Calculated properties

Calculations on LiBiF6 (R-3) with GGA-PBEsol yield a calculated smallest direct gap of 2.883 eV.
With r²SCAN, we obtain for YAlO₃ (R-3c) a calculated smallest direct gap of 5.705 eV.
With B3LYP, we obtain for Ba₂ScNbO₆ (P4/mmm) a calculated smallest direct gap of 2.325 eV.
Calculations on ScIn₃O₆ (R3) (-1.5% biaxial strain in the (0001) plane) with GLLB-SC yield a calculated smallest direct gap of 4.456 eV.